First-principles data

r2SCAN predicts that Ga2SSe2 (Imm2) has an electron effective mass of 0.20 m₀.